Calculated properties

HSE run on trigonal ordered ReS₀.₂₅Te₁.₇₅ (P3m1) (remark: doubtful) finished: total magnetic moment per atom = 0.2 μ_B/atom
r²SCAN run on CrTaSe₄, sheet finished: total magnetic moment per atom = 0.5 μ_B/atom
GGA-PBEsol run on tetragonal MnFePd₃Ni₃ (P-4m2), +2% (001) biaxial strain, out-of-plane dimension fixed finished: total magnetic moment per atom = 1.2 μ_B/atom
PBE+U run on rhombohedral Ni₃ZnMn₄O₁₂ (R-3) finished: total magnetic moment per atom = 0.3 μ_B/atom
r²SCAN run on orthorhombic HfCrN (Cmmm) finished: total magnetic moment per atom = 0.6 μ_B/atom
GGA-PBEsol run on rhombohedral Cs₄MnAs₂Cl₁₂ (R-3m), -1.5% axial strain in the [1-100] direction finished: total magnetic moment per atom = 0.3 μ_B/atom
GGA-PBEsol run on SbFeCTe (Pmn21) finished: total magnetic moment per atom = 0.0 μ_B/atom
r²SCAN run on trigonal CaMn₂SbBi (P3m1) finished: total magnetic moment per atom = 0.0 μ_B/atom
LDA+U run on monoclinic WVO₄ (P2₁/c), antiferromagnetic order between adjacent (001) planes finished: total magnetic moment per atom = 0.0 μ_B/atom
GGA-PBE run on orthorhombic Fe₂MnPt₃Ni₂ (Pmmm) finished: total magnetic moment per atom = 1.5 μ_B/atom
GGA-PBEsol run on cubic NiAg (Pm-3m) finished: total magnetic moment per atom = 0.1 μ_B/atom
PBE+U run on monoclinic Na₂BaFe₄F₁₂ (Cm) finished: total magnetic moment per atom = 0.0 μ_B/atom